DFT results

Task: estimate the DFT (r2SCAN) result for the (11$\bar{2}$0) facet of hexagonal C$_2$GaSeTi$_4$ (space group P$\bar{6}$m2) (4.7 Å film).
Answer: calculated energy band gap 0.00 eV

Q: What does DFT-PBEsol give for the (100) facet of tetragonal Ge$_2$La$_2$NSc$_2$ (space group I4/mmm) (6.5 Å film)?
A: The work function Φ is 3.15 eV.

Q: What does rSCAN give for the (001) facet of orthorhombic CaMgS$_2$ (space group Cmcm) (13.7 Å film) (remark: doubtful: it includes the strain energy of another functional's geometry)?
A: The specific surface energy is 0.35 J m-2.

Task: estimate the MS0 result for Mg2GeSiO6 (space group P21/c).
Answer: m$_e$* 0.47 m_0

Task: estimate the hybrid DFT (HSE06) result for tetragonal Al$_4$Rh$_5$Zr (space group P4/mmm).
Answer: density of electronic states g(E) within roughly 0.2 eV on either side of the Fermi level 0.193 states/eV per atom

Task: estimate the DFT (r2SCAN) result for Al substituting for N in CuBC4N4 (space group P-43m) (1 in 16).
Answer: total spin magnetic moment of the cell 2 Bohr magnetons and largest local spin magnetic moment μ$_{spin}$ 0.781 Bohr magnetons

Q: What does DFT (r2SCAN) give for a neutral Ag-site vacancy in monoclinic AgO$_4$SrV (space group P2$_1$/m) (28-atom cell)?
A: The total spin magnetic moment of the cell is 0.997 Bohr magnetons and the largest local spin magnetic moment μ$_{spin}$ is 0.197 Bohr magnetons.

Task: estimate the HISS result for orthorhombic O$_4$SrW (space group Cmc2$_1$).
Answer: calculated energy band gap 4.28 eV